Computed values

- BiSbTe3, two-dimensional (2D) nanosheet, bilayer, 0° twist, Te over deeper-lying Te: PBEsol+D3(BJ) (remark: doubtful) electron affinity (EA) 4.43 eV
- DyLuIr6B4 (space group P6/mmm, hexagonal), (1,1) superlattice: PET-OMat-S (machine-learned potential) Hill shear modulus 117.4 GPa, VRH Young's modulus 304.8 GPa, elastic constant C11 434.7 GPa, elastic constant C12 124.9 GPa, elastic constant C13 207.3 GPa, elastic constant C33 314.8 GPa
- CdCl2, two-dimensional (2D) nanosheet, parallel bilayer, Cl-on-Cd stacking: LDA (VWN) computed electronic band gap 3.50 eV
- Bi2SeTe2, sheet: HSE06 electron affinity (EA) 4.34 eV
- Ag2InSn (space group P2/c, monoclinic), (2,2) superlattice: PET-OMat-S (machine-learned potential) cell volume per atom 22.1 A^3/atom
- RhNiCu (space group P3m1, trigonal): PBE magnetic moment 0.36 μB per atom
- VS2, sheet, two layers, parallel, S over V: PBE+D3(BJ) density of electronic states g(E) within roughly 0.2 eV on either side of the Fermi level 0.728 states/eV per atom, interlayer binding energy of the bilayer 0.532 J/m²
- CoNiP2 (space group P-3m1, trigonal): r2SCAN cell volume per atom 12.0 A^3/atom